Simulation summary

V₂CrPd₆ (space group Fmmm) by r2SCAN -> V_zz at the V nucleus -1.83 ×10²¹ V/m², EFG asymmetry (V) 0.17, abs(C_Q) for V 2.29 MHz, max. NQR freq. (V) 0.490 MHz, V_zz at the Cr nucleus 0.74 ×10²¹ V/m², EFG asymmetry (Cr) 0.08
C₆H₁₀Cl₄N₂Pt (space group P2₁/c) by r2SCAN+rVV10 -> V_zz at the N nucleus -1.44 ×10²¹ V/m², EFG asymmetry (N) 0.33, abs(C_Q) for N 0.710 MHz, max. NQR freq. (N) 0.591 MHz
Ti6RhC4 (space group Cmcm) by r2SCAN -> V_zz at the Rh nucleus -10.8 ×10²¹ V/m², EFG asymmetry (Rh) 0.19
MnFe₆Ge₆ (space group Immm) by r2SCAN -> V_zz at the Mn nucleus -0.35 ×10²¹ V/m², EFG asymmetry (Mn) 0.95, abs(C_Q) for Mn 2.79 MHz, max. NQR freq. (Mn) 0.743 MHz
Mn₂Pd₆Ag (space group C2/m) by r2SCAN -> V_zz at the Mn nucleus -0.66 ×10²¹ V/m², EFG asymmetry (Mn) 0.00, abs(C_Q) for Mn 5.27 MHz, max. NQR freq. (Mn) 1.58 MHz, V_zz at the Ag nucleus -4.03 ×10²¹ V/m², EFG asymmetry (Ag) 0.02
TiSn (space group Pnma) by r2SCAN -> V_zz at the Ti nucleus -0.93 ×10²¹ V/m², EFG asymmetry (Ti) 0.03, abs(C_Q) for Ti 5.56 MHz, max. NQR freq. (Ti) 1.19 MHz, V_zz at the Sn nucleus 8.71 ×10²¹ V/m², EFG asymmetry (Sn) 0.21
YRh₂Ga₅ (space group Immm) by r2SCAN -> V_zz at the Y nucleus 9.09 ×10²¹ V/m², EFG asymmetry (Y) 0.17, V_zz at the Rh nucleus -4.24 ×10²¹ V/m², EFG asymmetry (Rh) 0.06
KGaHfCl₆ (space group P3̄1c) by r2SCAN+rVV10 -> V_zz at the K nucleus 1.05 ×10²¹ V/m², EFG asymmetry (K) 0.00, abs(C_Q) for K 1.53 MHz, max. NQR freq. (K) 0.765 MHz, V_zz at the Ga nucleus 1.01 ×10²¹ V/m², EFG asymmetry (Ga) 0.00
Cs2MgMnH6 (space group P-3m1) by r2SCAN -> V_zz at the Cs nucleus 7.44 ×10²¹ V/m², EFG asymmetry (Cs) 0.20, abs(C_Q) for Cs 0.617 MHz, max. NQR freq. (Cs) 0.132 MHz, V_zz at the Mg nucleus -4.27 ×10²¹ V/m², EFG asymmetry (Mg) 0.04
La₁₄YSc (space group P4/mmm) by r2SCAN -> V_zz at the Y nucleus -0.72 ×10²¹ V/m², EFG asymmetry (Y) 0.00, V_zz at the Sc nucleus -0.61 ×10²¹ V/m², EFG asymmetry (Sc) 0.00, abs(C_Q) for Sc 3.23 MHz, max. NQR freq. (Sc) 0.693 MHz
tripotassium hydrogen diselenate (space group C2/c) by r2SCAN -> V_zz at the H nucleus -0.35 ×10²¹ V/m², EFG asymmetry (H) 0.50, abs(C_Q) for H 0.024 MHz, max. NQR freq. (H) 0.021 MHz, V_zz at the Se nucleus 7.11 ×10²¹ V/m², EFG asymmetry (Se) 0.11
Ta₂WRh₉ (space group P4/mmm) by r2SCAN -> V_zz at the Ta nucleus 0.42 ×10²¹ V/m², EFG asymmetry (Ta) 0.00, abs(C_Q) for Ta 32.1 MHz, max. NQR freq. (Ta) 6.88 MHz
NaSn₂VCl₈ (space group P2/m) by r2SCAN+U+rVV10 -> V_zz at the Na nucleus 0.99 ×10²¹ V/m², EFG asymmetry (Na) 0.66, abs(C_Q) for Na 2.49 MHz, max. NQR freq. (Na) 1.33 MHz, V_zz at the Sn nucleus -5.60 ×10²¹ V/m², EFG asymmetry (Sn) 0.08
LaAu₂ZnGe (space group I4̄m2) by r2SCAN -> V_zz at the La nucleus 8.57 ×10²¹ V/m², EFG asymmetry (La) 0.00, abs(C_Q) for La 42.7 MHz, max. NQR freq. (La) 9.14 MHz, V_zz at the Zn nucleus -2.00 ×10²¹ V/m², EFG asymmetry (Zn) 0.00
C₅H₄NBr₃ (space group C2/m) by r2SCAN+rVV10 -> V_zz at the N nucleus 2.13 ×10²¹ V/m², EFG asymmetry (N) 0.27, abs(C_Q) for N 1.05 MHz, max. NQR freq. (N) 0.860 MHz
Y₁₂Fe₂In₃ (space group I4/mmm) by r2SCAN -> V_zz at the Fe nucleus -3.28 ×10²¹ V/m², EFG asymmetry (Fe) 0.41